Calculated properties

Task: estimate the r²SCAN with a full core hole result for an O atom (neighbours Zn at 2.10 Å (which has 4 O), In at 2.13 Å (5 O), In at 2.15 Å (6 O), In at 2.21 Å (6 O)) in amorphous indium zinc oxide with an atomic In:Zn ratio of 2:1 (sample 2, generated by quenching, no defect introduced, smeared by 1 eV, energy axis anchored to the peak position measured for ZnO) (remark: not checked against measurements; a learned potential made the glass).
Answer: absolute height of the 1st of 3 peaks in the oxygen K-edge absorption spectrum 0.96 Mb, σ<sub>abs</sub> at O K-edge peak 2 of 3 0.65 Mb and O K-edge absorption cross section at the 3rd of 3 peaks 0.74 Mb

Task: estimate the r²SCAN+rVV10 result for the band of the Si-O stretch of OH bonded to Si (mixed with the motion of the slab's own bonds; the lower in wavenumber of 2 such; 4 modes per cell) at the reacting site before the step O-H* + SiMe3(NMe2) → O-SiMe2(NMe2)* + CH4 on amorphous SiO2 with 4.1 OH per nm² (1.5 nm² cell) (remark: not checked against measurements; one small patch, and a learned potential made the glass).
Answer: out-of-plane IR intensity per cell 270 km/mol

Q: What does r²SCAN+rVV10 give for the band of the bend of OH bonded to two Al (the 2nd highest in wavenumber of 3 such; 2 modes per cell) at the reacting site before the step O-H* + SiPh(OMe)3 → O-SiPh(OMe)2* + MeOH on hydroxylated α-Al<sub>2</sub>O<sub>3</sub>(0001) (15.3 bridging OH/nm²) (1.4 nm² supercell) (remark: such values missed their lab check in r2SCAN+rVV10; less sure, as it couples to atoms that were held)?
A: The position of the band's lowest-lying mode in the harmonic approximation is 806 cm-1 and the highest harmonic frequency in the band is 818 cm-1.

Q: What does HSE06 on r²SCAN+rVV10 geometries give for polar orthorhombic (Pca21) ZrO2 with Gd on 12.5% of the cation sites and compensating vacancies on 3.12% of the O sites ((001) film at +2% biaxial strain, one quasi-random Zr28Gd4O62 cell, lowest unconstrained path found for polarization reversal in 32 formula units) (remark: not checked against measurements; a more distorted form of the stress-free polar phase is lower)?
A: The ferroelectric switching barrier is 16.2 meV per formula unit.

Q: What does HSE06 on r²SCAN+rVV10 geometries give for rock salt-type AlN:Zn,Ge (25% Zn, 25% Ge, relative to all cations) (σ = 0, single SQS configuration, Al<sub>24</sub>Zn<sub>12</sub>Ge<sub>12</sub>N<sub>48</sub>) (remark: not checked against measurements)?
A: The valence band offset relative to the wurtzite phase (anion-aligned) is -0.35 eV and the CBM relative to wurtzite CBM (aligned at the anions) is -0.35 eV.

Q: What does binary-encounter-Bethe (BEB) theory on G0W0 levels//ωB97X-D3(BJ) give for gaseous VO2F (name: fluorodioxovanadium) (remark: not checked against measurements)?
A: The total electron impact ionisation cross-section at 200 eV is 6.76 Å², the total electron impact ionisation cross-section at 500 eV is 4.40 Å² and the total electron impact ionisation cross-section at 1000 eV is 2.78 Å².

Task: estimate the rev-vdW-DF2 result for the reaction SiH2I2* → SiHI2* + H* on Ru/Si-terminated CsCl-type RuSi(110) precovered with 6.2 CO per nm² (0.97 nm² cell) (remark: this method missed its lab check on clean surfaces' barriers).
Answer: E<sub>a</sub>,rev (from separately adsorbed products) 1.02 eV and transition-state energy referenced to the vapour-phase reactant -0.53 eV

Q: What does DFT-PBEsol give for (Lu, H) co-doped rutile TiO<sub>2</sub> (1 Ti-site Lu and 1 interstitial H in 16 f.u.) (lowest-energy configuration found, relaxed to zero stress, space group P1, parent rutile axes with a ≤ b) (remark: not checked against measurements; the rutile cell can't hold a distortion that may lower it)?
A: The unit-cell edge length a is 4.586 Å, the length of lattice vector b is 4.662 Å, the lattice parameter c is 2.973 Å, the volume per f.u. is 31.78 Å3 and the maximum angular distortion of the unit cell from 90° is 0.8 deg.

Task: estimate the ωB97M-V/SMD//B3LYP-D4 result for the oxidation of the Ge–Si linkage in the SiGe model compound Ge(GeH<sub>3</sub>)(SiH<sub>3</sub>)(OH)–SiH<sub>3</sub> with AcOOH in H2O (stepwise oxidative pathway, 1 M etchant, 3 added explicit waters) (remark: this method missed its lab check; the change with temperature is unreliable; the vibrations don't confirm a saddle; ωB97M-V's barriers for Ge and SiGe are far above those from measured etch rates).
Answer: Gibbs energy of activation at 80 °C taken as the largest increase from the reactants or any preceding minimum 85.6 kJ mol⁻¹ and log10 of the Eyring rate constant per bond (s⁻¹) at 80 °C and 1 M etchant 0.2

Q: What does HSE06-D3(BJ) on r²SCAN+rVV10 geometries give for an antiparallel, AbC CbA-stacked bilayer with MgCl<sub>2</sub> over PtSe<sub>2</sub> (bottom-up stacking notation, uppercase anions, strained into a commensurate 1×1 cell) (remark: not checked against measurements)?
A: The electrostatic potential difference (vacuum above minus vacuum below) is 75.7 mV.

Task: estimate the DD-PBE0 on HSE06 geometries result for a pair made of silicon at the hafnium position and tungsten at the hafnium position in ZrHfO<sub>4</sub> (Pc, no. 7) (polar orthorhombic phase, Hf and Zr in alternate (001) planes, charge -1, spin 3/2, about C1 symmetry, nucleus: Zr with 7 O at 2.06 to 2.30 Å, 3.34 Å from the atom with the most spin) (remark: hardly checked against measurements for such a metal; the isotropic part lacks core polarization).
Answer: axial hyperfine parameter b of ⁹¹Zr (defined by A∥ = a + 2b) 0.27 MHz

Task: estimate the HSE06 ΔSCF on r²SCAN geometries result for an O atom (of a hydroxyl; neighbours Zn at 2.00 Å (which has 4 O), In at 2.26 Å (5 O), In at 2.40 Å (5 O); H at 0.983 Å; 0.98 Å from the defect) at interstitial H (charge +1; as a hydroxyl; nearest metals Zn at 2.6 Å, In at 2.7 Å, In at 3.0 Å, In at 3.0 Å and In at 3.0 Å) in amorphous In-Ga-Zn oxide (In:Ga:Zn = 2:1:1) (remark: a learned potential made the glass; includes a lasting rearrangement of the glass; without the cell's charged background, about 0.2 eV higher per unit of positive charge).
Answer: O 1s chemical shift in binding energy, referenced to the average of all O sites in the defect-free film 1.29 eV